First-principles data

gas-phase dissociation W(O)Me⁻ → WO + CH3⁻; ωB97M-V//ωB97X-D3(BJ) (remark: not checked against measurements; a ground state's spin is unsure); ΔE of dissociation at 0 K 4.01 eV
AsOBr2 + Br⁺ dissociation channel of isolated AsOBr3⁺; ωB97M-V//ωB97X-D3(BJ) (remark: not checked against measurements); ΔE of dissociation at 0 K 3.70 eV
the gas-phase dissociation MoCl(CO)3⁻ → Mo(CO)3⁻ + Cl; ωB97M-V//ωB97X-D3(BJ) (remark: not checked against measurements; unsure, as CCSD(T) disagrees); ΔE of dissociation at 0 K 5.92 eV
the gas-phase dissociation Y(OMe)2⁺ → Y(OMe)⁺ + OCH3; ωB97M-V//ωB97X-D3(BJ) (remark: not checked against measurements); ΔE of dissociation at 0 K 4.91 eV
the gas-phase dissociation H2CN⁺ (rearranged) → CH2⁺ + N, parent molecule: methaniminyl radical; ωB97M-V//ωB97X-D3(BJ) (remark: not checked against measurements); ΔE of dissociation at 0 K 9.39 eV
SiF2Br⁺ → SiF2⁺ + Br (gas phase); ωB97M-V//ωB97X-D3(BJ) (remark: not checked against measurements); ΔE of dissociation at 0 K 4.18 eV
the gas-phase dissociation MoFCl4⁻ → MoCl4⁻ + F; ωB97M-V//ωB97X-D3(BJ) (remark: not checked against measurements); ΔE of dissociation at 0 K 4.52 eV
gas-phase dissociation PCl2(NEtMe)⁺ → PCl(NEtMe)⁺ + Cl; ωB97M-V//ωB97X-D3(BJ) (remark: not checked against measurements; the ion is at best metastable); ΔE of dissociation at 0 K 1.48 eV